Simulation summary

zeta-Ti4N3(11-20) slab, 4.5 Å thick film / r²SCAN / electronic DOS in a window of about ±0.2 eV centered on the Fermi energy: 0.632 states/eV per atom
Zr3AlN (space group Cmcm, #63) / MACE-MPA-0 (machine-learned potential) / average volume per atom: 17.3 Å^3/atom
Ca5Ge3 (space group I4/mcm, #140), Si on the Ge site (8-fold site), 1 in every 12 substituted / rSCAN (remark: doubtful: it includes the strain energy of another functional's geometry) / substitution energy: 0.55 eV
GeSi8C (space group Cm, #8), neutral Si-on-Ge antisite defect, 60-atom simulation cell / r²SCAN / average outward movement of the atoms coordinating the defect site: -0.031 Å / maximum displacement of a host atom from its unrelaxed position: 0.037 Å
TiNi2Al5 (space group I4/mmm, #139), neutral C interstitial defect, 32-atom simulation cell / LDA / electronic DOS in a window of about ±0.4 eV centered on the Fermi energy: 0.320 states/eV per atom
MgMnF4 (space group C2/c, #15) / PET-OMat-S (machine-learned potential) / B0: 77 GPa
Zr2AlSi2(100) slab (space group Immm, #71), 5.8 Å thick film / LDA / electronic DOS in a window of about ±0.2 eV centered on the Fermi energy: 0.823 states/eV per atom
Ba2MgSn6 (space group P-3m1) / r²SCAN / unit-cell parameter a: 7.039 Å / lattice parameter c: 6.373 Å / ρ_calc: 6.142 g/cm^3 / average distance from each atom to its closest neighbor: 3.176 Å / minimum distance between any two atoms: 3.028 Å
HfZrS2Se2 (space group Cm, #8), free-standing 2D crystal, 1-layer slab / rev-vdW-DF2 (remark: doubtful: it includes the strain energy of another functional's geometry) / formation energy from the elements: -1.49 eV per atom
Ni3GeS4 (space group I-42m), Al substituting for Ni (site 1 of 2), 1 in 12 / BEEF-vdW (remark: doubtful: it includes the strain energy of another functional's geometry) / substitution energy: -1.12 eV
VMo4 (space group C2/m, #12) / GGA-PBEsol / B0: 267 GPa
MnHgSe2 (space group R-3m) / HSE / electronic DOS in a window of about ±0.2 eV centered on the Fermi energy: 0.128 states/eV per atom / near-EF spin polarization: 99.81 % / highest spin magnetic moment among all atomic sites: 3.734 μ_B
In2SbBi (space group P-4m2) / r²SCAN / unit-cell parameter a: 4.707 Å / lattice parameter c: 6.656 Å
Ta2CN(11-20) slab (space group P3m1, #156), 4.8 Å thick film / LDA / electronic DOS in a window of about ±0.2 eV centered on the Fermi energy: 0.391 states/eV per atom
Fe4Co(0001) slab (space group P-3m1, #164), 19.2 Å thick film / HSE12 (remark: doubtful: it includes the strain energy of another functional's geometry) / γ_surf: 2.57 J/m2
CaBiSe2Br (space group C2/m, #12) / GGA-PBEsol / computed band gap: 1.56 eV